Task: estimate the DD-PBE0 on HSE06 geometries result for Y on Hf's site in HfZrO4 in Pc (polar orthorhombic phase, Hf and Zr in alternate (001) planes, charge 0, spin 1/2, about C1 symmetry, nucleus: Zr with 7 O at 2.03 to 2.29 Å, 2.29 Å from the atom with the most spin) (remark: a lower, rearranged state exists; the defect's images may have set the spin's place).
Answer: quadrupole coupling eQVzz/h of ⁹¹Zr -36.8 MHz and net spin on the atom (in its Voronoi cell) -0.005 electrons

Q: What does HSE06 give for Cl on O's site next to F on O's site in monoclinic ZrO2 in P21/c (charge -1, spin 1/2, on the O site with 3 Zr at a mean 2.09 Å and the O site with 3 Zr at a mean 2.09 Å, about C1 symmetry, nucleus: Zr with 7 O at 2.06 to 2.26 Å, 3.19 Å from the atom with the most spin) (remark: not checked against measurements; this charge is never the stable one)?
A: The quadrupole coupling eQVzz/h of ⁹¹Zr is -11.6 MHz and the field-gradient asymmetry η is 0.61.